Relaxed structures from a DFT study of these cases:
- an As vacancy with added O near the interface of Al2O3 on cation-terminated In0.5Ga0.5As(001)
- an As vacancy near the interface of Al2O3 on cation-terminated In0.5Ga0.5As(001)

They can include metastable forms and reference structures, such as a clean host or a free molecule. Learned potentials proposed many of the starting structures, and made any amorphous part.

A periodic cell (Al58As47Ga28H2In28O99, charge +1), relaxed in r2SCAN:
262
Lattice="11.849 0 0 0 11.7451 0 0.4268 0.5867 31.418" pbc="T T T"
In 6.521 5.629 0.015
In 0.464 0.119 0.05
Ga 9.094 3.14 0.101
O 7.889 10.604 0.131
Ga 2.658 3.318 0.244
In 11.438 6.591 0.271
In 6.137 0.055 0.462
Ga 2.902 9.162 0.847
Ga 8.977 9.273 0.849
As 4.385 4.734 1.526
As 7.653 1.805 1.664
As 10.259 4.705 1.669
As 7.534 7.463 1.747
As 1.682 1.663 1.825
As 1.551 7.457 1.834
As 10.554 10.774 1.888
As 4.423 10.613 2.004
In 0.045 3.201 3.128
In 5.924 3.254 3.083
Ga 9.022 0.351 3.231
Ga 3.105 6.069 3.2
Ga 8.881 6.065 3.246
In 5.995 8.946 3.29
In 0.079 9.1 3.319
Ga 3.005 0.33 3.392
As 1.688 4.611 4.649
As 7.636 10.518 4.637
As 4.462 1.774 4.725
As 10.312 1.817 4.731
As 7.524 4.612 4.701
As 10.295 7.555 4.686
As 4.339 7.57 4.75
As 1.688 10.526 4.799
In 6.028 0.214 6.142
In 0.089 6.101 6.124
Ga 8.953 9.047 6.146
In 11.887 0.278 6.173
Ga 3.036 3.181 6.168
Ga 8.918 3.205 6.192
In 5.98 6.108 6.183
Ga 3.021 9.054 6.237
As 10.318 4.659 7.634
As 7.584 7.595 7.645
As 10.307 10.512 7.633
As 1.676 1.704 7.655
As 7.587 1.698 7.654
As 4.381 4.639 7.654
As 1.643 7.571 7.659
As 4.415 10.52 7.659
Ga 3.025 0.212 9.123
Ga 8.951 0.224 9.103
In 5.974 3.16 9.111
In 11.905 3.169 9.098
Ga 3.019 6.101 9.096
Ga 8.964 6.126 9.097
In 5.975 9.034 9.136
In 11.877 9.034 9.118
As 4.383 1.69 10.597
As 10.33 1.684 10.58
As 1.641 4.664 10.569
As 7.576 4.664 10.565
As 4.376 7.527 10.598
As 10.326 7.54 10.624
As 1.65 10.463 10.608
As 7.591 10.5 10.58
In 6.022 0.243 12.047
Ga 3.005 3.2 11.989
Ga 8.954 3.193 11.986
Ga 8.926 9.01 12.037
In 5.998 6.11 12.095
In 11.963 6.109 12.124
Ga 2.963 8.915 12.071
In 11.902 11.939 12.069
As 4.353 10.449 13.384
As 7.647 1.747 13.481
As 1.664 1.769 13.505
As 4.409 4.552 13.528
As 10.29 4.659 13.546
As 10.3 10.429 13.506
As 7.603 7.557 13.577
As 1.674 7.466 13.746
Ga 3.04 11.933 14.799
In 11.594 2.864 14.878
In 5.944 9.087 14.911
Ga 8.953 11.949 14.898
In 6.033 3.135 15
Ga 3.163 5.885 15.143
Ga 9.014 6.144 15.111
In 11.712 8.886 15.101
As 1.56 10.608 16.211
As 4.52 1.434 16.301
As 7.402 10.735 16.321
As 7.665 4.529 16.516
As 4.474 7.513 16.48
As 10.339 1.421 16.612
O 2.506 4.651 16.647
As 10.379 7.381 16.768
Ga 3.157 2.953 17.507
Ga 2.9 9.08 17.515
Ga 8.786 9.117 17.487
In 6.508 6.461 17.792
Ga 8.882 2.837 18
In 0.597 0.423 18.082
O 1.527 7.838 18.15
In 1.796 5.813 18.186
In 6.104 0.405 18.304
O 1.623 2.295 18.436
O 7.396 8.199 18.415
O 7.854 1.524 18.925
O 4.331 3.436 18.886
H 9.678 3.703 19.006
O 2.995 10.068 19.014
O 8.761 10.224 19.106
O 3.429 6.076 19.523
O 4.355 0.777 19.593
O 0.837 4.728 19.674
Al 0.96 8.44 19.695
O 5.811 10.361 19.697
Al 4.678 4.869 19.794
O 6.116 5.891 19.798
O 11.337 9.345 19.81
Al 7.264 9.364 19.759
Al 1.203 3.014 20.007
O 11.713 11.8 19.979
Al 10.178 10.744 20.115
Al 4.088 10.838 20.122
Al 4.409 2.293 20.58
O 11.909 7.154 20.628
Al 8.043 1.532 20.742
O 11.529 2.597 20.771
O 6.311 2.283 20.888
O 2.31 8.374 20.871
O 2.633 2.975 21.039
O 9.625 0.592 21.092
Al 3.166 6.895 21.055
Al 0.495 5.594 21.192
O 7.228 8.283 21.204
O 4.769 4.075 21.367
Al 6.27 6.771 21.367
Al 10.928 8.488 21.436
O 8.605 3.165 21.486
O 9.548 9.729 21.494
Al 11.471 0.928 21.638
O 3.255 10.671 21.782
Al 10.339 3.352 21.903
Al 6.793 3.734 21.922
O 2.169 5.69 21.93
O 7.384 11.982 21.902
O 4.624 6.975 21.979
O 10.973 5.001 22.145
O 4.342 1.264 22.174
O 1.301 0.981 22.373
Al 3.102 4.117 22.42
O 6.973 5.487 22.363
Al 2.184 9.323 22.399
O 9.864 7.486 22.476
Al 8.455 8.655 22.541
O 0.36 9.178 22.492
Al 6.022 1.13 22.612
Al 9.025 11.515 22.784
Al 2.917 12.142 22.816
O 10.901 11.524 23.042
O 11.06 2.374 23.198
O 6.562 2.738 23.359
Al 10.293 6.092 23.455
O 1.635 3.802 23.578
O 2.888 8.127 23.564
O 4.186 4.788 23.693
O 8.545 10.038 23.724
Al 1.097 2.107 23.784
Al 3.831 6.596 23.845
Al 11.862 10.32 23.832
O 8.872 1.218 23.916
O 7.609 7.745 23.851
O 1.851 10.392 24.041
Al 7.283 6.045 24.062
O 8.979 5.23 24.221
O 6.202 0.495 24.367
O 2.832 1.336 24.35
O 11.773 6.406 24.397
Al 7.373 1.804 24.599
Al 1.201 5.155 24.714
O 5.324 6.855 24.726
Al 10.347 1.704 24.865
Al 2.432 9.01 25.047
Al 8.19 8.984 25.131
O 12.124 1.477 25.206
Al 5.081 4.631 25.228
O 6.834 4.809 25.24
O 2.647 5.997 25.231
O 11.05 9.601 25.216
O 6.377 9.58 25.411
O 9.498 7.607 25.553
O 10.277 3.389 25.743
Al 8.577 4.171 25.691
Al 11.425 7.815 25.689
Al 6.099 11.261 25.848
Al 3.717 1.476 25.884
Al 5.427 8.191 25.905
O 4.668 3.026 25.957
O 7.867 2.551 26.062
O 9.772 0.526 26.246
O 1.272 8.35 26.17
O 3.75 8.782 26.171
O 1.067 4.333 26.285
O 4.59 11.818 26.536
O 8.619 9.732 26.718
Al 10.308 10.538 26.697
Al 0.759 1.077 26.826
O 4.56 5.367 26.874
Al 2.65 5.13 27.011
O 11.176 6.593 27.028
Al 9.409 6.675 27.05
O 12.113 11.203 27.049
O 2.414 1.512 27.118
Al 11.445 3.695 27.07
O 6.617 7.486 27.07
O 8.768 5.057 27.243
O 6.964 12.085 27.197
Al 8.487 1.292 27.352
Al 2.624 8.129 27.56
Al 4.885 3.676 27.729
O 11.566 2.097 27.848
O 1.947 6.485 27.957
Al 7.661 8.85 28.048
Al 5.633 6.342 28.103
O 3.131 3.833 28.196
O 10.85 9.465 28.203
O 6.304 4.623 28.446
Al 12.139 6.232 28.432
O 4.201 7.585 28.353
O 6.085 9.716 28.447
Al 5.437 12.125 28.359
O 4.933 2.109 28.468
O 8.851 2.676 28.527
O 8.893 7.475 28.468
Al 12.233 10.441 28.608
Al 8.049 4.229 28.708
O 11.78 4.519 28.668
O 1.983 9.549 28.658
Al 3.099 1.973 28.757
O 9.254 12.056 28.798
O 3.732 11.917 29.147
Al 10.559 1.447 29.207
Al 5.205 8.568 29.42
Al 10.022 8.488 29.461
O 8.467 9.512 29.529
O 6.186 7.108 29.736
O 11.464 7.2 29.672
O 11.759 11.799 29.703
Al 3.039 10.484 29.752
Al 8.098 11.172 29.786
O 6.54 12.041 29.829
O 1.732 2.153 29.908
Al 0.645 3.556 30.014
O 8.332 4.749 30.43
O 10.898 2.699 30.558
O 4.178 9.373 30.572
H 4.124 3.265 30.686
O 1.49 4.669 31.07
O 10.467 8.803 31.19
O 2.135 10.776 31.233

A periodic cell (Al58As47Ga28H2In28O99, charge -1), relaxed in r2SCAN:
262
Lattice="11.849 0 0 0 11.7451 0 0.4268 0.5867 31.418" pbc="T T T"
In 0.459 0.136 0.049
In 6.514 5.637 0.02
Ga 9.092 3.15 0.1
O 7.873 10.605 0.12
Ga 2.653 3.329 0.253
In 11.435 6.6 0.27
In 6.135 0.07 0.459
Ga 2.899 9.184 0.846
Ga 8.969 9.282 0.843
As 4.38 4.747 1.538
As 7.65 1.82 1.668
As 10.254 4.719 1.673
As 1.671 1.679 1.835
As 1.547 7.479 1.836
As 7.527 7.478 1.755
As 10.545 10.785 1.887
As 4.42 10.632 2.009
In 5.924 3.271 3.104
Ga 9.021 0.366 3.245
In 11.89 3.224 3.154
Ga 3.1 6.09 3.217
Ga 8.88 6.084 3.261
In 5.994 8.968 3.309
In 0.074 9.122 3.333
Ga 3.002 0.348 3.407
As 4.459 1.793 4.741
As 10.306 1.835 4.746
As 1.684 4.64 4.67
As 7.523 4.634 4.717
As 10.295 7.575 4.7
As 7.632 10.544 4.656
As 4.335 7.591 4.765
As 1.684 10.546 4.815
In 6.027 0.241 6.182
In 11.89 0.305 6.208
Ga 3.034 3.202 6.199
Ga 8.916 3.227 6.223
In 0.09 6.137 6.167
In 5.976 6.129 6.216
Ga 8.955 9.072 6.173
Ga 3.018 9.074 6.27
As 1.679 1.729 7.683
As 7.581 1.731 7.689
As 4.373 4.663 7.68
As 10.325 4.678 7.656
As 1.638 7.609 7.705
As 7.584 7.62 7.663
As 4.41 10.543 7.685
As 10.308 10.537 7.655
Ga 8.961 0.258 9.143
Ga 8.971 6.151 9.128
Ga 3.021 0.229 9.179
In 5.962 3.193 9.169
In 11.919 3.204 9.151
Ga 3.008 6.115 9.152
In 5.975 9.058 9.174
In 11.888 9.099 9.188
As 4.363 1.718 10.639
As 10.347 1.708 10.612
As 1.648 4.679 10.636
As 7.589 4.693 10.588
As 4.369 7.559 10.622
As 10.34 7.565 10.642
As 7.592 10.533 10.601
As 1.631 10.541 10.695
Ga 8.989 3.227 12.029
In 6.017 0.271 12.086
Ga 2.963 3.167 12.111
In 6.008 6.142 12.117
Ga 2.949 8.937 12.125
Ga 8.946 9.045 12.057
In 11.941 0.343 12.224
In 11.95 6.132 12.194
As 4.318 10.511 13.405
As 7.675 1.758 13.487
As 4.46 4.547 13.518
As 10.332 10.457 13.518
As 10.312 4.64 13.582
As 7.59 7.623 13.579
As 1.559 1.951 13.747
As 1.727 7.444 13.785
Ga 2.992 11.997 14.841
In 5.926 9.15 14.924
Ga 9.017 11.999 14.92
In 6.061 3.127 15.023
Ga 8.996 6.135 15.05
In 11.782 8.929 15.1
Ga 3.29 5.8 15.245
In 11.79 3.517 15.495
As 4.537 1.443 16.318
As 1.631 10.555 16.292
As 7.418 10.78 16.308
As 4.548 7.511 16.44
As 7.697 4.53 16.525
As 10.399 1.509 16.554
O 2.692 4.667 16.671
As 10.343 7.42 16.698
Ga 3.211 3.027 17.51
Ga 8.762 9.136 17.462
In 0.809 5.546 17.558
Ga 2.865 8.842 17.553
In 6.502 6.44 17.807
In 0.56 0.449 18.033
Ga 8.914 2.788 18.001
O 1.463 7.619 18.091
In 6.095 0.395 18.3
O 1.658 2.28 18.401
O 7.413 8.183 18.416
O 7.855 1.504 18.928
O 4.415 3.338 18.916
H 9.67 3.691 19.014
O 3.155 9.864 18.993
O 8.782 10.205 19.097
O 3.524 6.048 19.46
O 4.329 0.706 19.589
O 0.817 4.706 19.591
Al 0.888 8.236 19.616
O 5.874 10.369 19.728
Al 4.686 4.836 19.756
O 6.192 5.802 19.807
Al 7.294 9.341 19.762
O 11.346 9.275 19.8
Al 1.223 3.023 19.949
O 11.728 11.744 19.957
Al 10.206 10.692 20.092
Al 4.117 10.758 20.098
Al 4.4 2.242 20.544
O 11.799 7.069 20.619
Al 8.052 1.497 20.734
O 11.56 2.552 20.746
O 2.221 8.272 20.83
O 6.305 2.206 20.898
Al 3.179 6.832 20.924
O 2.638 2.955 21.014
O 9.641 0.56 21.079
Al 0.515 5.532 21.112
O 7.229 8.247 21.205
Al 6.254 6.735 21.343
O 4.803 4.036 21.357
Al 10.919 8.443 21.427
O 8.605 3.132 21.468
O 9.548 9.693 21.484
Al 11.494 0.883 21.587
O 3.24 10.602 21.751
Al 10.35 3.307 21.86
Al 6.745 3.714 21.884
O 2.175 5.656 21.881
O 7.407 11.955 21.918
O 4.602 6.976 21.957
O 11 4.949 22.117
O 4.333 1.205 22.165
Al 2.157 9.25 22.327
O 1.306 0.943 22.358
Al 3.116 4.102 22.375
O 6.973 5.466 22.358
O 9.849 7.454 22.49
Al 8.449 8.625 22.537
O 0.341 9.126 22.503
Al 6.024 1.114 22.577
Al 9.038 11.493 22.768
Al 2.911 12.074 22.804
O 10.909 11.503 23.028
O 11.066 2.364 23.189
O 6.563 2.728 23.34
Al 10.329 6.037 23.404
O 2.866 8.113 23.545
O 1.653 3.776 23.565
Al 1.103 2.084 23.75
O 4.184 4.791 23.656
O 8.551 10.014 23.718
Al 3.829 6.596 23.752
Al 11.866 10.298 23.813
O 8.884 1.196 23.914
O 7.589 7.728 23.863
Al 7.345 6.01 24.024
O 1.848 10.388 24.018
O 9.011 5.207 24.21
O 2.834 1.306 24.335
O 6.207 0.49 24.36
O 11.774 6.38 24.389
Al 7.38 1.798 24.567
Al 1.214 5.129 24.686
O 5.268 6.83 24.736
Al 10.358 1.7 24.841
Al 2.427 9.004 25.015
Al 8.184 8.973 25.125
O 12.131 1.479 25.193
Al 5.069 4.718 25.207
O 6.842 4.83 25.234
O 2.652 5.972 25.219
O 11.052 9.595 25.211
O 6.368 9.579 25.411
O 9.489 7.61 25.559
O 10.273 3.377 25.746
Al 8.578 4.162 25.684
Al 11.42 7.798 25.663
Al 6.099 11.267 25.839
Al 3.722 1.504 25.855
O 4.649 3.077 25.936
Al 5.411 8.182 25.883
O 7.86 2.544 26.042
O 1.27 8.343 26.15
O 9.781 0.524 26.246
O 3.741 8.796 26.157
O 1.06 4.332 26.275
O 4.599 11.851 26.532
O 8.616 9.735 26.71
Al 10.312 10.534 26.678
Al 0.766 1.081 26.808
O 4.556 5.397 26.889
Al 2.643 5.142 26.984
O 11.172 6.597 27.024
Al 9.407 6.677 27.047
O 12.12 11.208 27.042
O 2.419 1.526 27.101
Al 11.446 3.694 27.059
O 6.601 7.5 27.07
O 8.768 5.058 27.236
O 6.969 12.081 27.199
Al 8.49 1.296 27.335
Al 2.618 8.141 27.541
Al 4.879 3.699 27.703
O 11.574 2.098 27.843
O 1.945 6.494 27.946
Al 7.656 8.858 28.038
Al 5.622 6.358 28.106
O 3.123 3.848 28.184
O 10.85 9.474 28.201
Al 5.435 12.152 28.343
O 6.302 4.636 28.442
Al 12.139 6.238 28.423
O 4.19 7.612 28.355
O 4.931 2.134 28.454
O 8.847 2.684 28.513
O 8.888 7.477 28.466
O 6.093 9.729 28.462
Al 12.231 10.452 28.601
Al 3.097 1.994 28.737
Al 8.044 4.236 28.7
O 11.778 4.524 28.66
O 1.981 9.563 28.653
O 9.247 12.068 28.801
O 3.731 11.936 29.136
Al 10.558 1.452 29.197
Al 5.2 8.584 29.421
Al 10.019 8.495 29.454
O 8.469 9.521 29.519
O 6.17 7.116 29.744
O 11.464 7.204 29.668
Al 3.038 10.503 29.744
O 11.757 11.807 29.701
Al 8.082 11.179 29.772
O 6.532 12.064 29.824
O 1.735 2.164 29.901
Al 0.647 3.565 30.004
O 8.33 4.755 30.424
O 10.898 2.707 30.551
O 4.176 9.395 30.573
H 4.121 3.281 30.693
O 1.487 4.677 31.065
O 10.46 8.809 31.185
O 2.136 10.798 31.226

A periodic cell (Al58As47Ga28H2In28O99, charge -1), relaxed in r2SCAN:
262
Lattice="11.849 0 0 0 11.7451 0 0.4268 0.5867 31.418" pbc="T T T"
In 6.52 5.653 0.023
In 0.467 0.141 0.062
Ga 9.094 3.16 0.102
O 7.868 10.61 0.136
Ga 2.665 3.337 0.252
In 11.437 6.619 0.274
In 6.135 0.086 0.472
Ga 2.905 9.194 0.85
Ga 8.975 9.295 0.853
As 4.39 4.76 1.526
As 7.657 1.835 1.665
As 10.261 4.731 1.667
As 1.687 1.689 1.834
As 1.554 7.49 1.83
As 7.537 7.487 1.753
As 10.554 10.799 1.884
As 4.423 10.644 2.01
In 0.057 3.241 3.139
In 5.935 3.291 3.095
Ga 9.034 0.386 3.233
Ga 3.113 6.105 3.199
Ga 8.891 6.096 3.255
In 6.005 8.983 3.299
In 0.089 9.137 3.325
Ga 3.014 0.364 3.408
As 1.703 4.659 4.645
As 7.65 10.56 4.63
As 4.476 1.812 4.727
As 10.321 1.854 4.726
As 7.535 4.649 4.708
As 4.345 7.604 4.744
As 10.309 7.591 4.683
As 1.695 10.561 4.806
In 0.111 6.152 6.14
Ga 8.971 9.094 6.147
In 6.056 0.262 6.154
In 11.901 0.327 6.188
Ga 3.054 3.233 6.171
Ga 8.938 3.244 6.205
In 5.986 6.15 6.197
Ga 3.036 9.088 6.248
As 1.688 1.775 7.638
As 10.349 4.698 7.626
As 7.598 7.648 7.626
As 4.438 10.563 7.641
As 10.317 10.562 7.63
As 7.611 1.744 7.664
As 4.398 4.676 7.661
As 1.659 7.617 7.677
Ga 3.055 0.285 9.09
Ga 8.984 0.28 9.135
In 6.007 3.213 9.142
In 11.93 3.227 9.136
Ga 3.029 6.126 9.125
Ga 8.986 6.175 9.077
In 6.002 9.09 9.141
In 11.904 9.113 9.138
As 7.649 4.703 10.55
As 4.407 1.723 10.583
As 10.362 1.736 10.611
As 1.674 4.685 10.616
As 4.403 7.578 10.569
As 10.335 7.597 10.584
As 1.655 10.619 10.564
As 7.605 10.564 10.59
In 6.048 6.136 12.049
Ga 2.974 9.054 11.951
Ga 8.958 9.067 12.032
In 6.05 0.318 12.084
Ga 3.032 3.166 12.059
Ga 9.027 3.263 12.057
In 11.926 6.152 12.116
In 11.996 0.357 12.164
As 4.361 10.499 13.353
As 7.636 1.846 13.524
As 4.459 4.608 13.454
As 7.624 7.598 13.538
As 1.663 7.679 13.528
As 10.356 10.51 13.457
As 10.406 4.636 13.61
As 1.664 1.895 13.694
Ga 3.032 6.042 14.835
Ga 3.006 11.899 14.831
Ga 9.07 0.324 14.854
In 5.891 9.054 14.876
Ga 9.029 6.122 15.029
In 5.991 3.246 15.085
In 11.761 8.985 15.074
In 0.268 3.569 15.423
O 1.913 5.01 15.835
As 7.563 10.636 16.135
As 4.657 1.287 16.293
As 4.443 7.433 16.337
As 1.617 10.543 16.337
As 10.437 1.613 16.47
As 7.704 4.571 16.553
As 10.366 7.413 16.675
Ga 2.853 8.791 17.549
Ga 8.765 9.057 17.479
In 0.674 5.535 17.61
In 6.398 6.451 17.783
In 0.358 0.39 18.026
Ga 8.963 2.826 17.998
O 1.445 7.62 18.112
In 6.444 11.962 18.088
Ga 3.432 1.91 18.171
O 7.306 8.215 18.398
O 1.628 2.024 18.602
O 7.921 1.503 18.932
O 4.437 3.209 19.029
H 9.687 3.712 19.043
O 3.35 9.772 18.953
O 8.738 10.19 19.088
O 3.496 5.963 19.464
O 4.033 0.775 19.612
Al 0.834 8.171 19.629
O 0.845 4.618 19.714
O 5.918 10.545 19.722
Al 4.665 4.757 19.768
O 6.152 5.771 19.79
O 11.278 9.193 19.799
Al 7.243 9.354 19.768
O 11.685 11.644 19.987
Al 1.217 2.948 20.058
Al 10.161 10.63 20.114
Al 4.104 10.794 20.079
Al 4.423 2.23 20.703
O 11.784 7.013 20.665
Al 8.043 1.456 20.753
O 11.522 2.476 20.792
O 2.2 8.245 20.803
O 6.301 2.14 20.937
Al 3.166 6.801 20.906
O 9.614 0.513 21.099
O 2.647 2.921 21.126
Al 0.518 5.486 21.179
O 7.174 8.246 21.198
Al 6.231 6.7 21.329
O 4.825 4.009 21.409
Al 10.89 8.394 21.448
O 8.59 3.094 21.492
O 9.514 9.64 21.489
Al 11.47 0.811 21.591
O 3.213 10.576 21.723
Al 10.335 3.266 21.9
Al 6.75 3.677 21.912
O 2.184 5.664 21.94
O 4.584 6.955 21.947
O 7.409 11.906 21.955
O 4.359 1.096 22.203
O 10.984 4.909 22.162
Al 2.144 9.22 22.3
O 1.28 0.907 22.377
Al 3.093 4.104 22.436
O 6.973 5.446 22.353
O 9.812 7.417 22.506
Al 8.414 8.601 22.545
O 0.326 9.103 22.505
Al 6.044 1.054 22.635
Al 9.023 11.475 22.805
Al 2.88 12.017 22.837
O 10.89 11.471 23.037
O 11.051 2.357 23.245
O 6.558 2.694 23.369
Al 10.313 6.011 23.425
O 2.854 8.111 23.541
O 1.626 3.77 23.599
O 4.175 4.784 23.685
Al 3.803 6.586 23.749
O 8.542 9.985 23.731
Al 1.079 2.068 23.763
Al 11.862 10.278 23.816
O 8.88 1.178 23.949
O 7.559 7.709 23.872
Al 7.341 5.988 24.023
O 1.851 10.392 24.003
O 8.995 5.185 24.228
O 2.828 1.303 24.34
O 6.223 0.464 24.402
O 11.757 6.373 24.404
Al 7.379 1.785 24.608
Al 1.192 5.123 24.715
O 5.234 6.822 24.749
Al 10.351 1.699 24.88
Al 2.422 9.001 25.011
Al 8.168 8.954 25.138
O 12.125 1.462 25.217
Al 5.056 4.737 25.233
O 6.828 4.829 25.247
O 2.632 5.968 25.233
O 11.047 9.588 25.219
O 6.357 9.566 25.425
O 9.474 7.6 25.565
Al 8.564 4.159 25.71
Al 11.41 7.794 25.671
O 10.261 3.374 25.78
Al 3.715 1.506 25.865
Al 5.396 8.172 25.892
Al 6.098 11.248 25.88
O 4.637 3.083 25.954
O 7.85 2.544 26.074
O 1.263 8.344 26.146
O 3.73 8.803 26.159
O 9.773 0.523 26.278
O 1.045 4.333 26.304
O 4.596 11.855 26.549
O 8.607 9.73 26.716
Al 10.306 10.53 26.689
Al 0.763 1.076 26.831
O 4.543 5.402 26.911
Al 2.631 5.142 27.003
O 11.161 6.602 27.037
O 2.415 1.527 27.114
Al 11.435 3.69 27.089
Al 9.395 6.678 27.06
O 6.593 7.495 27.077
O 12.116 11.201 27.054
O 6.967 12.079 27.229
O 8.754 5.062 27.253
Al 8.485 1.298 27.371
Al 2.609 8.145 27.543
Al 4.869 3.701 27.72
O 11.571 2.094 27.866
O 1.934 6.501 27.957
Al 7.647 8.859 28.047
Al 5.615 6.361 28.12
O 3.113 3.85 28.201
O 10.838 9.476 28.209
Al 12.129 6.24 28.436
O 4.182 7.618 28.357
Al 5.427 12.157 28.362
O 4.926 2.138 28.472
O 8.833 2.691 28.537
O 6.29 4.641 28.459
O 8.878 7.481 28.478
O 6.082 9.733 28.457
Al 12.223 10.447 28.614
Al 8.032 4.242 28.718
O 11.766 4.528 28.682
O 1.973 9.561 28.661
Al 3.091 1.996 28.751
O 9.244 12.076 28.833
O 3.723 11.939 29.147
Al 10.568 1.443 29.225
Al 5.192 8.591 29.422
Al 10.008 8.5 29.464
O 8.455 9.524 29.529
O 6.164 7.127 29.748
O 11.453 7.211 29.675
Al 3.03 10.504 29.749
O 11.76 11.802 29.715
Al 8.074 11.181 29.792
O 6.521 12.061 29.842
O 1.729 2.164 29.913
Al 0.647 3.569 30.021
O 8.329 4.771 30.434
O 10.9 2.708 30.567
O 4.174 9.402 30.575
H 4.123 3.282 30.688
O 1.495 4.683 31.071
O 10.464 8.827 31.187
O 2.134 10.8 31.233
